A neutral Pd-on-Au antisite in Mg4Pd3Au in R-3m (32-atom cell, from the pure elements) was studied in HSE06 (remark: doubtful: it includes the strain energy of another functional's geometry), where its energy of formation equals -0.58 eV.
Within PBEsol, AuAlS2 in P42/m is found to have a calculated minimum direct energy gap of 3.394 eV.
A substitutional lithium impurity at the palladium site (Li_{Pd}) in kotulskite (PdTe) in P63/mmc, #194 (1 out of 16) was studied in optB88-vdW (remark: doubtful: it includes the strain energy of another functional's geometry), where its energy of substitution equals -1.11 eV.
Within r²SCAN, Ge substituting for B in Sr3B2O6 in R-3c (1 in 8) is found to have a net spin magnetisation per cell of 1 Bohr magnetons and a maximum spin magnetic moment on a single atom of 0.119 Bohr magnetons.
zircon-type ZrSiO4 was studied in r²SCAN, where its formation enthalpy equals -3.47 eV/atom. Experimentally, ZrSiO4 (I41/amd) has a formation enthalpy of -2034.2 kJ/mol (zircon, 298.15 K).
A substitutional indium impurity at the germanium site (In_{Ge}) in YPt2Ge in Pnma, #62 (1 out of 8) was studied in HSE06, where its energy of substitution equals 0.79 eV.
Within r2SCAN+D3(BJ)-ATM, the (110) surface of TiNbWAl in P4mm (9.2 Å film) is found to have a DOS within ~0.2 eV of EF of 0.741 states/eV per atom.
Within HSE06, a neutral missing oxygen atom (V_{O}) (site 4 of 4) in ordered Mg0.125Cd0.125Zn0.75O in P3m1, #156 (calculated in a cell of 32 atoms) is found to have a calculated widest DOS gap near the Fermi level EF of 1.953 eV and a calculated highest occupied to lowest unoccupied eigenvalue gap of 1.953 eV.
O substituting for N in Mo3Zn2N in P4132 (1 in 4) was studied in r²SCAN, where its calculated highest occupied to lowest unoccupied eigenvalue gap equals 0.000 eV.
Within r²SCAN, the (100) BaInAs surface in Pnma, #62 (thickness t = 7.8 Å) (remark: doubtful) is found to have a DOS within ~0.2 eV of EF of 0.366 states/eV per atom.
the (110) TiNi2Cu surface in P4/mmm, #123 (thickness t = 8.6 Å) was studied in HSE06, where its vacuum work function equals 4.53 eV.
SrMg5O6 in C2/m, #12 was studied in PBEsol, where its mean atomic volume equals 10.7 Å^3/atom.
Within PBEsol, Li substituting for Mg in MgFeBi2O6 in R3 (1 in 4) is found to have a DOS within ~0.4 eV of EF of 0.309 states/eV per atom, a spin polarization near EF of -97.30 %, a net spin magnetisation per cell of 9 Bohr magnetons and a maximum spin magnetic moment on a single atom of 1.713 Bohr magnetons.
Within r2SCAN+D3(BJ)-ATM, K2RuCl4Br2 in I4/mmm, #139 is found to have a DOS within ~0.2 eV of EF of 0.431 states/eV per atom, a spin polarization near EF of -100 % and a maximum spin magnetic moment on a single atom of 1.421 Bohr magnetons.
Ba2NiPd3P8 in P-4m2, #115 was studied in PET-OMat-S (machine-learned potential), where its Voigt–Reuss–Hill shear modulus equals 34.48 GPa, its polycrystalline Young's modulus (Hill) equals 91.92 GPa, its largest normal-mode wavenumber at the simulation cell's Brillouin-zone center equals 451.0 cm⁻¹, its ΔE_mix vs. I4/mmm BaPd2P4 and I4/mmm BaNi2P4 equals 4.557 meV atom⁻¹, its Poisson's ratio νH in the Hill approximation equals 0.333 and its polycrystalline longitudinal sound velocity equals 5.028 km s⁻¹.
A neutral aluminum-on-gallium antisite defect (Al_{Ga}) (site 1 of 5) in Ga5AlAs5Sb in Pm, #6 (calculated in a cell of 24 atoms) was studied in r²SCAN, where its avg. 1NN radial relaxation around the defect (+ outward, − inward) equals 0.000 angstrom and its largest displacement of a host atom equals 0.011 angstrom.